Calculated properties

binary-encounter-Bethe (BEB) theory on Hartree-Fock orbitals with an ωB97M-V threshold run on gaseous Rh(OAc), name: (acetato)rhodium (remark: not checked against measurements; Hartree-Fock's electronic state may differ from DFT's) finished: peak total electron-impact ionization cross section = 13.1 Å², electron energy at the peak of the ionization cross section = 86 eV
transition-state theory on rev-vdW-DF2//r2SCAN+rVV10 run on amorphous SiO2 with 4.1×10¹⁴ OH/cm², reaction [C2H3O2]* + Hf(MeCp)2Me2 → Me* + [C2H3O2]Hf(MeCp)2Me (Hf(MeCp)2Me2 = dimethylbis(methylcyclopentadienyl)hafnium) at a full inhibitor layer of acetic acid (bound by AcOH + OH* → C2H3O2* + H2O; 3.4 per nm²), less one molecule per cell,, 1.45 nm² surface unit cell, gas-phase pressure of 10 Pa (remark: not checked against measurements; from a constrained structure, not a true saddle; one patch of a glass that a learned potential made; the slab has a lower form; with estimated vibrations) finished: log10 of the net rate per site in s⁻¹, ignoring competing reactions (150 °C) = -10.6, log10 of the net rate per site in s⁻¹, ignoring competing reactions (250 °C) = -9.2, log10 of the net rate per site in s⁻¹, ignoring competing reactions (350 °C) = -8.3